H at the Σ7(111) twist GB in fcc Cu, optimal segregation site, A = 1.16 nm² per solute atom by r²SCAN -> shortest H-Cu distance from the solute 1.85 Å, Bader charge on the H solute atom -0.28 e, V_Vor(H solute) 6.9 Å^3